non-crystalline InGaZnO₄, O atom (bonded to 2 In, 1 Ga and 1 Zn; 2.87 Å from the defect) at interstitial H (charge -1; as a hydroxyl; nearest metals Zn at 2.4 Å, Zn at 2.5 Å, In at 2.6 Å, Zn at 3.0 Å and Ga at 3.4 Å) by LAK on r2SCAN geometries (remark: such values missed their lab check; a learned potential made the glass; metals trap two of the electrons, and in HSE06 such forms are almost never as stable as charge +1) => quadrupole coupling C_Q of ¹⁷O -3.39 MHz